Computed values

Within GGA-PBE, ZrSi₅Ge₆ (space group Pmm2) is found to have a density of states within about 0.4 eV of the Fermi energy of 0.166 states/eV per atom.

ZrTiCo2Bi2 (space group P-4m2) was studied in r2SCAN meta-GGA, where its density ρ equals 9.913 g/cm^3, its avg. NN distance rNN equals 2.630 Å, its cell parameter a equals 4.308 Å, its c-axis lattice parameter equals 6.093 Å and its ⟨d⟩ from the Bi site to its 4 NNs equals 2.638 Å.

Ni₂MnSb (space group P6₃/mmc) was studied in DFT-LDA, where its density of states within about 0.2 eV of the Fermi energy equals 0.676 states/eV per atom, its near-EF spin polarization equals -10.67 % and its maximum local spin moment equals 3.377 μ_B.

Within GGA-PBE, Ta₃SbO₁₀ (space group Pm) is found to have a theoretical bandgap energy of 1.06 eV.

PbCdBr4 (space group P2/m) was studied in DFT-LDA, where its direction-averaged hole mass mh (harmonic mean) equals 1.167 m_e.

Within GGA-PBEsol, Nb₅As₆ (space group P6₃/mcm) is found to have a volume per atom of 18.2 Å³/atom.

K2InBiI6 (space group Fm-3m) was studied in GGA-PBEsol, where its E_f equals -0.97 eV atom⁻¹.

PbSi₅N₈ (space group I-4) was studied in PET-MAD-S 1.6 (machine-learned potential), where its frequency of the lowest Γ-point optical mode (negative values denote imaginary frequencies) equals 124.1 cm^-1.